Computed values

Task: estimate the r2SCAN fit to orders, Monte Carlo result for V3PaO6 [No. 146] (transition: Curie).
Answer: TC (energy-mapping method) 339 K

Task: estimate the r2SCAN+U fit to orders, Monte Carlo result for MnNiF6 [No. 148] (transition: Curie).
Answer: TC (energy-mapping method) 45 K
Experiment gives it a Curie temperature of 39 K (ordered VF3 type).